Simulation summary

According to r²SCAN, Pd$_8$Pt$_2$Ga (No. 12) has a zz component of the Ga electric-field-gradient tensor in its principal axis system of -0.88 ×10²¹ V/m², a η$_Q$(Ga) of 0.04, an unsigned quadrupole coupling constant (QCC) of Ga of 3.65 MHz and a highest ν$_{NQR}$(Ga) of 1.83 MHz. At the r²SCAN level, Li$_4$CuPu$_3$Se$_8$ (No. 12) shows a density of states at the Fermi energy including spin-orbit interaction of 0.51 per eV per atom. At the r²SCAN level, Au$_5$Al$_2$ (No. 15) shows an interband part of Im ε(ω) at a photon energy of 0.5 eV of 107, an interband part of Im ε(ω) at a photon energy of 0.75 eV of 76, an interband part of Im ε(ω) at a photon energy of 1 eV of 51, an interband part of Im ε(ω) at a photon energy of 1.25 eV of 38, an interband part of Im ε(ω) at a photon energy of 1.5 eV of 25 and an interband part of Im ε(ω) at a photon energy of 2 eV of 15. At the r²SCAN level, Y$_2$Ag$_2$Sn (No. 127) shows an Y 4d contribution to N(E$_F$) in states per eV per Y atom of 0.72, an Ag 4d contribution to N(E$_F$) in states per eV per Ag atom of 0.036, a Sn 5s contribution to N(E$_F$) in states per eV per Sn atom of 0.019 and a Sn 5p contribution to N(E$_F$) in states per eV per Sn atom of 0.32.